At the r²SCAN+SOC level, Na2AgTlBr2Cl4 [P1] shows a mixing energy relative to Na2AgTlCl6 and Na2AgTlBr6 in the R3 structure of 2.735 meV per atom.